Relaxed structures from a DFT study of interstitial Al at the Si core of the 90° Shockley partial in SiC (F-43m)

They can include metastable forms and reference structures, such as a clean host or a free molecule. Learned potentials proposed many of the starting structures, and made any amorphous part.

The defect in the dipole's cell (AlC288Si288, charge +2, net moment 1 μB), relaxed in r2SCAN:
577
Lattice="15.0888 -15.1411 0.0158 16.9147 15.1411 -0.0209 0 0 12.3218" pbc="T T T"
Si 17.452 -12.285 0.012
C 12.052 -10.411 0.013
Si 13.838 -9.785 0.01
C 8.435 -7.875 0.023
C 13.824 -7.881 0.007
Si 10.233 -7.258 0.018
C 20.93 -5.385 0.004
C 10.257 -5.246 0.017
Si 22.703 -4.789 0.021
Si 6.535 -4.724 0.015
C 22.757 -2.904 0.023
C 27.84 -2.917 0.007
Si 2.842 -2.195 0.011
C 2.602 -0.308 0.032
C 14.334 -0.292 0
Si 0.797 0.322 0.004
Si 6.012 0.373 0.021
C 16.297 2.222 -0.005
C 27.267 2.158 0.007
Si 29.041 2.826 -0.005
Si 12.837 2.914 -0.004
C 18.155 4.735 -0.001
C 23.549 4.68 0.03
C 12.868 4.771 0.002
Si 19.947 5.349 0.005
Si 25.35 5.319 0.007
Si 14.632 5.386 0.001
C 9.338 7.239 -0.005
C 19.951 7.246 0.002
C 14.631 7.258 0.004
Si 11.101 7.852 0.018
Si 16.393 7.89 -0.001
Si 21.73 7.869 0.009
C 11.078 9.713 0.046
C 16.35 9.775 -0.004
C 21.691 9.771 -0.004
Si 12.821 10.355 0.005
Si 18.108 10.408 -0.007
C 18.009 12.297 -0.015
Si 14.463 12.908 -0.017
Si 10.932 0.511 0.133
Si 23.549 2.75 0.065
Al 10.303 -3.192 0.155
Si 24.526 -2.326 0.169
C 25.059 -0.501 0.605
Si 8.825 0.483 1.162
C 26.59 -0.493 1.317
C 13.049 -12.933 1.548
C 14.737 -10.405 1.55
C 20.029 -10.37 1.531
Si 16.506 -9.773 1.548
C 16.492 -7.884 1.545
C 21.776 -7.888 1.536
Si 18.267 -7.253 1.543
Si 23.546 -7.296 1.548
C 18.297 -5.37 1.542
Si 20.076 -4.755 1.544
C 8.999 -2.906 1.455
C 20.16 -2.871 1.538
C 14.913 -2.837 1.549
Si 16.739 -2.196 1.538
C 22.18 -0.383 1.489
C 16.962 -0.312 1.524
Si 18.787 0.314 1.497
Si 30.167 0.311 1.512
C 3.255 2.229 1.534
C 18.971 2.199 1.527
C 8.457 2.298 1.46
C 13.688 2.268 1.539
Si 20.801 2.798 1.534
Si 4.976 2.904 1.519
Si 15.457 2.879 1.539
Si 10.204 2.95 1.521
C 20.84 4.698 1.543
C 26.243 4.666 1.542
C 10.219 4.793 1.534
C 15.505 4.753 1.541
Si 6.696 5.397 1.507
Si 11.989 5.386 1.542
Si 17.28 5.376 1.54
C 17.284 7.262 1.541
Si 13.742 7.875 1.546
Si 19.058 7.888 1.542
C 13.706 9.75 1.548
C 19.019 9.783 1.538
Si 15.451 10.396 1.537
Si 20.786 10.423 1.541
C 15.36 12.281 1.525
Si 17.093 12.931 1.526
C 16.879 14.822 1.52
Si 14.811 -12.297 1.552
Si 11.128 -9.812 1.554
C 11.128 -7.874 1.552
Si 7.492 -7.291 1.571
Si 12.939 -7.273 1.556
C 7.437 -5.389 1.563
C 12.989 -5.358 1.561
C 23.542 -5.449 1.557
Si 9.182 -4.791 1.626
Si 25.29 -4.84 1.624
Si 14.81 -4.729 1.551
C 3.781 -2.821 1.563
Si 21.935 -2.274 1.553
Si 26.963 -2.33 1.555
Si 5.538 -2.148 1.588
Si 11.758 -1.937 1.603
C 5.313 -0.262 1.615
C 11.86 -0.148 1.598
Si 3.458 0.345 1.567
Si 13.599 0.41 1.566
Si 26.268 2.72 1.553
Si 22.639 5.306 1.571
C 11.985 7.244 1.555
C 22.633 7.218 1.552
C 25.263 -2.997 1.713
C 24.388 2.106 1.657
Si 23.927 0.228 1.87
C 9.119 -0.317 2.871
Si 8.526 -2.123 3.046
C 29.273 -0.335 3.012
Si 21.354 0.267 3.019
Si 27.399 0.262 2.964
Si 7.581 2.938 3.011
C 7.581 4.791 3.039
C 15.71 -12.925 3.09
Si 17.459 -12.286 3.094
C 12.048 -10.418 3.09
C 17.393 -10.402 3.087
Si 13.835 -9.788 3.09
Si 19.149 -9.762 3.081
C 8.43 -7.896 3.101
C 13.825 -7.888 3.09
C 19.132 -7.89 3.082
Si 10.224 -7.252 3.098
Si 15.615 -7.26 3.087
Si 20.898 -7.278 3.079
C 15.655 -5.366 3.088
C 20.907 -5.421 3.083
C 10.235 -5.313 3.086
Si 22.673 -4.848 3.091
Si 6.59 -4.656 3.117
Si 12.078 -4.701 3.086
Si 17.447 -4.735 3.084
C 22.681 -3.022 3.088
C 27.843 -2.903 3.102
C 12.243 -2.8 3.132
C 17.553 -2.847 3.081
C 6.587 -2.679 3.11
Si 2.836 -2.199 3.098
Si 14.107 -2.175 3.11
Si 19.346 -2.223 3.077
C 2.611 -0.308 3.091
C 14.341 -0.296 3.114
C 19.561 -0.335 3.056
Si 0.811 0.323 3.073
Si 16.145 0.335 3.09
Si 10.876 0.377 3.099
C 16.302 2.219 3.077
C 21.665 2.154 3.097
C 27.242 2.164 3.066
C 5.824 2.343 3.067
C 11.022 2.253 3.06
Si 18.101 2.845 3.074
Si 29.029 2.816 3.062
Si 12.802 2.872 3.076
C 12.848 4.744 3.082
C 18.16 4.736 3.078
C 23.543 4.674 3.131
Si 25.346 5.313 3.093
Si 9.342 5.399 3.071
Si 14.621 5.371 3.081
Si 19.953 5.353 3.084
C 9.336 7.249 3.08
C 14.624 7.248 3.085
C 19.963 7.259 3.082
Si 11.104 7.848 3.101
Si 16.388 7.884 3.081
Si 21.749 7.89 3.091
C 11.087 9.698 3.128
C 16.347 9.77 3.078
C 21.724 9.817 3.085
Si 12.821 10.358 3.094
Si 18.105 10.405 3.077
C 18.005 12.294 3.069
Si 14.457 12.917 3.057
Si 6.007 0.494 3.213
Si 23.535 2.749 3.188
Si 24.361 -2.351 3.265
C 23.851 -0.516 3.73
Si 8.115 0.496 4.235
C 22.315 -0.504 4.405
C 26.734 -0.381 4.549
C 8.446 2.305 4.543
C 13.035 -12.936 4.624
Si 14.805 -12.302 4.629
C 14.733 -10.409 4.63
C 20.029 -10.368 4.629
Si 11.146 -9.789 4.633
Si 16.504 -9.777 4.628
C 11.136 -7.875 4.628
C 16.49 -7.888 4.626
C 21.778 -7.887 4.619
Si 12.933 -7.251 4.626
Si 18.263 -7.258 4.622
Si 23.546 -7.286 4.635
Si 7.529 -7.242 4.643
C 18.293 -5.378 4.623
C 23.544 -5.432 4.643
C 7.532 -5.305 4.638
C 12.966 -5.347 4.615
Si 20.07 -4.77 4.622
Si 9.345 -4.668 4.642
Si 14.786 -4.729 4.624
C 20.147 -2.896 4.619
C 3.78 -2.835 4.632
C 14.922 -2.839 4.636
C 9.398 -2.743 4.613
Si 21.918 -2.331 4.611
Si 26.957 -2.273 4.632
Si 16.734 -2.199 4.627
Si 5.537 -2.148 4.64
C 16.964 -0.315 4.624
Si 3.409 0.336 4.648
Si 18.765 0.318 4.604
Si 30.146 0.309 4.572
Si 13.46 0.352 4.644
C 3.252 2.228 4.622
C 13.645 2.227 4.617
C 18.96 2.206 4.617
Si 20.784 2.818 4.622
Si 26.339 2.801 4.64
Si 4.977 2.906 4.619
Si 10.196 2.91 4.597
Si 15.434 2.854 4.615
C 15.494 4.737 4.62
C 20.84 4.719 4.628
C 26.278 4.708 4.625
C 10.215 4.769 4.607
Si 6.699 5.394 4.591
Si 11.983 5.376 4.625
Si 17.274 5.367 4.619
C 11.983 7.237 4.637
C 17.281 7.255 4.621
C 22.655 7.255 4.633
Si 13.742 7.87 4.627
Si 19.057 7.884 4.623
C 13.709 9.742 4.628
C 19.018 9.777 4.618
Si 15.451 10.397 4.617
Si 20.786 10.418 4.623
C 15.358 12.287 4.604
Si 17.094 12.932 4.606
C 16.88 14.825 4.586
Si 25.299 -4.828 4.682
C 25.278 -2.977 4.739
Si 11.297 -2.139 4.652
C 5.157 -0.284 4.683
C 11.589 -0.263 4.689
C 24.559 2.139 4.742
Si 22.644 5.334 4.651
Si 24.991 0.255 4.955
C 7.827 -0.289 5.957
Si 21.528 0.258 6.048
Si 8.304 -2.136 6.093
C 19.652 -0.339 6.102
C 29.356 -0.338 6.127
Si 16.114 0.33 6.15
Si 27.565 0.261 6.083
C 21.698 2.157 6.138
C 5.875 2.252 6.144
Si 7.589 2.927 6.098
C 7.58 4.781 6.125
Si 9.343 5.389 6.145
C 18.015 12.299 6.15
Si 14.461 12.908 6.144
C 15.706 -12.926 6.171
Si 17.455 -12.286 6.172
C 12.053 -10.414 6.173
C 17.394 -10.399 6.168
Si 13.835 -9.781 6.17
Si 19.148 -9.746 6.161
C 8.438 -7.881 6.181
C 13.822 -7.88 6.166
C 19.138 -7.873 6.162
Si 15.612 -7.257 6.165
Si 20.909 -7.259 6.16
Si 10.234 -7.246 6.168
C 15.648 -5.365 6.163
C 20.931 -5.387 6.165
C 10.268 -5.328 6.155
Si 22.704 -4.79 6.182
Si 6.581 -4.696 6.176
Si 12.088 -4.712 6.157
Si 17.444 -4.735 6.162
C 22.758 -2.904 6.183
C 27.839 -2.917 6.168
C 6.513 -2.806 6.171
C 12.202 -2.82 6.15
C 17.562 -2.847 6.162
Si 2.854 -2.195 6.176
Si 14.054 -2.188 6.159
Si 19.359 -2.221 6.152
C 2.607 -0.308 6.193
C 14.309 -0.309 6.16
Si 0.801 0.322 6.166
Si 6.045 0.362 6.176
C 16.286 2.215 6.157
C 27.267 2.158 6.168
C 11.075 2.348 6.151
Si 18.09 2.845 6.154
Si 23.548 2.753 6.227
Si 29.041 2.827 6.156
Si 12.829 2.905 6.157
C 18.154 4.735 6.161
C 23.549 4.682 6.191
C 12.867 4.766 6.164
Si 25.348 5.326 6.168
Si 14.629 5.381 6.162
Si 19.949 5.354 6.166
C 9.337 7.24 6.156
C 14.631 7.256 6.166
C 19.96 7.253 6.164
Si 11.101 7.853 6.179
Si 16.393 7.889 6.161
Si 21.745 7.885 6.17
C 11.077 9.713 6.207
C 16.352 9.775 6.158
C 21.718 9.789 6.161
Si 12.821 10.355 6.166
Si 18.111 10.409 6.157
Si 24.526 -2.326 6.33
Si 10.921 0.509 6.293
C 25.059 -0.501 6.766
Si 8.818 0.504 7.322
C 26.59 -0.493 7.478
C 9.413 -2.734 7.621
C 22.182 -0.383 7.649
C 8.451 2.311 7.627
C 13.049 -12.932 7.709
Si 14.811 -12.296 7.711
C 14.737 -10.405 7.709
C 20.031 -10.371 7.69
Si 11.129 -9.81 7.714
Si 16.506 -9.773 7.707
C 11.129 -7.886 7.709
C 16.492 -7.885 7.704
C 21.776 -7.888 7.697
Si 12.931 -7.258 7.705
Si 18.266 -7.254 7.703
Si 23.546 -7.295 7.709
Si 7.535 -7.236 7.72
C 18.299 -5.372 7.701
C 23.542 -5.449 7.718
C 7.542 -5.296 7.712
C 12.968 -5.349 7.703
Si 20.077 -4.757 7.704
Si 9.354 -4.663 7.659
Si 14.784 -4.729 7.701
C 20.163 -2.872 7.699
C 3.813 -2.813 7.719
C 14.903 -2.836 7.697
Si 21.937 -2.274 7.713
Si 26.963 -2.33 7.716
Si 16.726 -2.2 7.693
Si 5.595 -2.142 7.727
Si 11.347 -2.136 7.659
C 11.769 -0.292 7.744
C 16.956 -0.316 7.682
Si 3.469 0.345 7.723
Si 13.519 0.34 7.712
Si 18.782 0.313 7.655
Si 30.166 0.312 7.673
C 3.258 2.228 7.694
C 13.654 2.224 7.699
C 18.97 2.201 7.687
Si 26.269 2.723 7.714
Si 20.803 2.804 7.693
Si 4.98 2.902 7.676
Si 15.435 2.857 7.698
Si 10.2 2.954 7.68
C 15.496 4.739 7.702
C 20.848 4.71 7.704
C 26.243 4.667 7.702
C 10.219 4.796 7.697
Si 22.652 5.326 7.729
Si 6.697 5.397 7.666
Si 11.988 5.385 7.702
Si 17.276 5.371 7.701
C 11.985 7.243 7.716
C 17.285 7.26 7.702
C 22.662 7.253 7.713
Si 13.742 7.875 7.707
Si 19.062 7.891 7.702
C 13.705 9.749 7.709
C 19.029 9.787 7.698
Si 15.451 10.396 7.697
Si 20.802 10.431 7.697
C 15.358 12.281 7.684
Si 17.091 12.931 7.684
C 16.878 14.823 7.679
Si 25.29 -4.839 7.785
C 5.332 -0.259 7.772
C 24.389 2.107 7.818
C 25.263 -2.997 7.874
Si 23.928 0.229 8.03
C 9.106 -0.28 9.07
Si 27.399 0.263 9.124
C 15.711 -12.925 9.25
C 17.394 -10.402 9.247
Si 13.835 -9.788 9.247
Si 19.149 -9.762 9.24
C 13.825 -7.888 9.243
C 19.133 -7.891 9.242
Si 15.615 -7.259 9.243
Si 20.898 -7.278 9.239
Si 10.231 -7.248 9.239
C 15.655 -5.365 9.238
C 20.907 -5.421 9.244
C 10.257 -5.307 9.222
Si 12.088 -4.71 9.233
Si 17.448 -4.735 9.239
Si 6.624 -4.639 9.246
C 22.682 -3.022 9.249
C 12.208 -2.807 9.212
C 17.554 -2.848 9.234
Si 2.835 -2.197 9.242
Si 14.085 -2.173 9.229
Si 19.347 -2.223 9.234
Si 8.584 -2.087 9.174
C 2.611 -0.306 9.246
C 19.562 -0.335 9.213
C 29.273 -0.334 9.172
Si 0.811 0.324 9.23
Si 16.136 0.334 9.238
Si 21.355 0.268 9.178
Si 10.878 0.377 9.233
C 11.019 2.248 9.217
C 16.297 2.217 9.235
C 27.243 2.165 9.227
C 5.821 2.348 9.23
Si 18.099 2.845 9.231
Si 29.029 2.818 9.224
Si 7.577 2.945 9.175
Si 12.799 2.867 9.232
C 12.847 4.739 9.242
C 18.161 4.737 9.238
C 7.58 4.795 9.202
Si 25.349 5.319 9.248
Si 9.341 5.4 9.232
Si 14.619 5.368 9.241
Si 19.957 5.357 9.243
C 14.623 7.246 9.245
C 9.336 7.25 9.242
C 19.971 7.265 9.242
Si 16.388 7.884 9.241
Si 21.76 7.901 9.246
C 16.348 9.77 9.237
C 21.747 9.83 9.239
Si 18.106 10.406 9.233
C 18.004 12.295 9.222
Si 14.456 12.917 9.217
Si 17.46 -12.286 9.252
C 12.048 -10.416 9.254
C 8.437 -7.884 9.26
Si 22.673 -4.848 9.251
C 27.843 -2.903 9.263
C 6.638 -2.668 9.263
C 14.325 -0.298 9.262
C 21.666 2.157 9.256
Si 23.537 2.753 9.346
C 23.546 4.681 9.291
Si 11.104 7.848 9.261
C 11.087 9.698 9.289
Si 12.82 10.358 9.254
Si 24.362 -2.35 9.426
Si 6 0.501 9.373
C 23.851 -0.515 9.891
Si 8.092 0.512 10.409
C 22.315 -0.503 10.565
Si 9.3 -4.732 10.713
Si 11.45 -2.041 10.683
C 26.734 -0.38 10.709
Si 30.146 0.309 10.731
C 8.44 2.311 10.713
C 16.881 14.826 10.745
C 13.035 -12.936 10.785
Si 14.805 -12.302 10.789
C 14.733 -10.408 10.79
C 20.028 -10.366 10.79
Si 11.146 -9.786 10.796
Si 16.504 -9.777 10.788
C 11.134 -7.854 10.794
C 16.49 -7.887 10.785
C 21.778 -7.886 10.781
Si 7.524 -7.255 10.798
Si 12.945 -7.268 10.779
Si 18.264 -7.257 10.782
Si 23.546 -7.285 10.797
C 12.993 -5.36 10.76
C 18.293 -5.377 10.782
C 23.544 -5.432 10.804
C 7.517 -5.313 10.797
Si 20.07 -4.769 10.782
Si 25.299 -4.828 10.843
Si 14.811 -4.726 10.776
C 20.147 -2.895 10.779
C 3.759 -2.837 10.773
C 14.917 -2.832 10.771
C 9.377 -2.739 10.817
Si 21.918 -2.331 10.771
Si 26.957 -2.273 10.793
Si 16.741 -2.194 10.773
Si 5.498 -2.144 10.77
C 5.145 -0.281 10.84
C 16.965 -0.312 10.775
C 11.634 -0.223 10.839
Si 3.398 0.338 10.805
Si 18.768 0.319 10.76
Si 13.496 0.375 10.796
C 3.248 2.23 10.783
C 13.654 2.239 10.778
C 18.961 2.207 10.775
Si 20.785 2.818 10.781
Si 26.339 2.801 10.799
Si 4.972 2.911 10.78
Si 10.195 2.908 10.757
Si 15.442 2.861 10.775
C 15.496 4.741 10.78
C 20.84 4.719 10.788
C 26.278 4.713 10.785
C 10.214 4.767 10.767
Si 22.644 5.332 10.811
Si 6.698 5.396 10.754
Si 11.982 5.376 10.784
Si 17.276 5.368 10.779
C 11.983 7.236 10.797
C 17.282 7.256 10.78
C 22.654 7.253 10.794
Si 13.742 7.869 10.786
Si 19.057 7.883 10.781
C 13.708 9.742 10.788
C 19.016 9.776 10.774
Si 15.451 10.397 10.776
Si 20.782 10.416 10.772
C 15.358 12.286 10.763
Si 17.093 12.932 10.762
C 25.278 -2.976 10.9
C 24.56 2.141 10.902
Si 24.991 0.255 11.115
C 7.787 -0.278 12.133
Si 21.529 0.258 12.208
Si 27.565 0.261 12.243
C 15.704 -12.926 12.332
C 17.393 -10.397 12.329
Si 19.147 -9.745 12.324
C 19.137 -7.872 12.324
Si 15.617 -7.258 12.326
Si 20.909 -7.258 12.322
C 15.654 -5.361 12.324
Si 12.215 -4.789 12.319
Si 17.45 -4.733 12.323
C 6.384 -2.831 12.308
C 12.261 -2.827 12.284
C 17.558 -2.842 12.318
Si 14.139 -2.165 12.32
Si 19.359 -2.219 12.311
Si 8.063 -2.114 12.271
C 19.651 -0.337 12.261
C 29.357 -0.338 12.288
Si 16.139 0.34 12.308
C 21.698 2.156 12.298
C 5.867 2.257 12.306
C 11.081 2.348 12.308
Si 18.096 2.847 12.314
Si 7.586 2.928 12.264
C 7.578 4.781 12.289
Si 9.342 5.387 12.307
